Simulation summary

Task: estimate the r2SCAN meta-GGA result for a random alloy of SrIn1.75Y0.25O4 (Pnma).
Answer: enthalpy of formation -2.41 eV/atom